Compound; Space group; Case; Theory; E_surf [J/m²]
NaNd(CO3)2 (112); #26; -; r²SCAN+rVV10; 0.9
V3SCl7 (11-20); #156; -; r²SCAN+rVV10; 0.6
Ba2LaTaO6 (31-1); #12; -; r2SCAN; 1.0
Sc2OI3 (10-1); #12; -; r²SCAN+rVV10; 0.1
Ru2FeSi; Fm-3m; (111) surface; PBEsol; 2.9
Fe3Al2Si4; Cmcm; (043) surface, no spin; r2SCAN; 2.1
TiW7; P4/mmm; (101) surface; r2SCAN; 3.7
Mn2AlCr3Se8 (0001); #166; -; r2SCAN; 0.8